Task: estimate the r2SCAN+rVV10 result for triclinic Bi2IrO7 (bismuth iridium oxide) (P-1, no. 2).
Answer: maximum on-site magnetic moment 0.75 μB, magnetization 0.00 T and abs(P(E_F)) 0.00 %

Q: What does r2SCAN+rVV10 give for LuNbO3 (Pbca)?
A: The formation energy is -3.35 eV/atom.

Q: What does r2SCAN with independent particles and G0W0's gap, at long wavelengths give for tetragonal Zn2TeSe (P-4m2, no. 115) (gap: G0W0, wavelength: 480, thickness: 500)?
A: The static refractive index in the independent-particle approximation is 2.55 and the zero-frequency birefringence at the independent-particle level is 0.003.

Task: estimate the r2SCAN+U result for VMoSiO5 (C2/c).
Answer: magnetic moment per atom 0.00 Bohr magnetons per atom